First-principles data

Formula, Symmetry, System, Functional, Density of states N(E) averaged over approximately EF ± 0.4 eV [states/eV per atom]
ordered Hf0.2Ti0.8SSe, P3m1, "substitutional arsenic impurity at the sulfur site (site 3 of 5), x_As = 20%", r²SCAN+D3(BJ), 0.284